formula & symmetry & case & theory & remark & ΔH$_{f}$ [eV/atom] & experiment \\
\hline
orthorhombic ZrTiN & #65 & - & PBE & - & -1.28 & - \\
chalcopyrite cadmium tin diphosphide & - & - & r2SCAN+D3(BJ) & - & -0.17 & formation enthalpy -89.8 kJ/mol, or -0.233 eV/atom \\
monoclinic SnPtS$_{2}$Se$_{2}$ & #6 & 2D sheet, 1 ML & MACE-MPA-0+D3(BJ) (machine-learned potential) & - & -0.32 & - \\
ZrTiSi4 & Pmmn & - & r2SCAN & doubtful: it includes the strain energy of another functional's geometry & -0.58 & - \\
monoclinic AgPtNi$_{2}$Cd$_{3}$Sn$_{3}$ & #6 & - & r2SCAN & - & -0.12 & - \\
monoclinic indium(II) selenide & - & 2D sheet, 1 ML & LDA & doubtful: it includes the strain energy of another functional's geometry & -0.38 & - \\
monoclinic Nb$_{2}$TiVSe$_{8}$ & #12 & - & vdW-DF-C09 & doubtful: it includes the strain energy of another functional's geometry & -0.76 & - \\
monoclinic HfZrTaVTe$_{8}$ & #10 & - & PBE+D3(BJ) & - & -0.56 & - \\
corundum-type divanadium trioxide & - & - & PBE & - & -2.29 & formation enthalpy -1218.8 kJ/mol (hexagonal, 298 K) \\
Ga3As2Sb & Imm2 & - & SevenNet-l3i5 (machine-learned potential) & - & -0.26 & - \\
B27 titanium monosilicide & - & - & r2SCAN & - & -0.80 & formation enthalpy -164.6 kJ/mol (298 K) \\
orthorhombic HfTi$_{2}$SnO$_{8}$ & #44 & - & RPBE & - & -2.61 & - \\
rhombohedral BaCu$_{2}$Bi$_{2}$O$_{8}$ & #148 & - & PBEsol & - & -0.92 & - \\
monoclinic Ta$_{5}$NbN$_{3}$ & #8 & - & PET-MAD-S 1.6 (machine-learned potential) & - & -1.06 & - \\
L11 PtCu & - & - & PET-MAD-S 1.6 (machine-learned potential) & - & -0.19 & - \\
monoclinic PbGe$_{3}$SSe$_{3}$ & #6 & - & PET-OMat-S (machine-learned potential) & doubtful: it includes the strain energy of another functional's geometry & -0.29 & - \\
monoclinic NaLiTiCoO$_{4}$ & #8 & - & PBE & - & -2.04 & - \\
rhombohedral zirconium(IV) carbide & #160 & - & PBE & - & -0.53 & ZrC (Fm-3m): formation enthalpy -44.1 kcal/mol (298 K) \\
monoclinic magnesium metasilicate & #12 & - & r2SCAN & - & -3.03 & MgSiO3 (enstatite (α1), Pbca): formation enthalpy -1550 kJ/mol (298 K) \\
monoclinic In$_{3}$Al$_{2}$GaZn$_{3}$O$_{12}$ & #8 & - & PBEsol & - & -2.00 & - \\
monoclinic HfZr$_{3}$Si$_{3}$Ge & #6 & - & LDA & doubtful: it includes the strain energy of another functional's geometry & -0.95 & - \\
KAgTe & P4/nmm & - & PBEsol & - & -0.59 & - \\
monoclinic K$_{6}$InAs$_{3}$ & #11 & - & PET-OMat-S (machine-learned potential) & - & -0.41 & - \\
monoclinic NbSnS$_{2}$Se$_{2}$ & #8 & - & PBE+D3(BJ) & - & -0.65 & - \\
spinel CdRh$_{2}$O$_{4}$ & - & - & PBEsol & - & -0.91 & - \\
tetragonal GeSiO$_{4}$ & #109 & - & SCAN & doubtful: it includes the strain energy of another functional's geometry & -2.38 & - \\
orthorhombic zinc monoantimonide & - & - & PET-OMat-S+D3(BJ) (machine-learned potential) & - & 0.03 & formation enthalpy -3.5 kcal/mol (298 K) \\
monoclinic W$_{4}$S$_{7}$Te & #8 & 2D sheet, 1 ML & PBE+D3(BJ) & - & -0.72 & - \\
monoclinic Re$_{2}$SiGe & #4 & - & PET-OMat-S (machine-learned potential) & - & -0.06 & - \\
monoclinic W$_{3}$S$_{3}$TeSe$_{2}$ & #8 & - & PET-OMAD-S+D3(BJ) (machine-learned potential) & - & -0.69 & - \\
hexagonal Hf$_{5}$Zr & #187 & - & PET-MAD-S 1.6 (machine-learned potential) & - & 0.00 & - \\
orthorhombic Mg$_{4}$Cr$_{4}$P$_{4}$Br$_{3}$Cl & #44 & - & PBEsol & - & -0.30 & - \\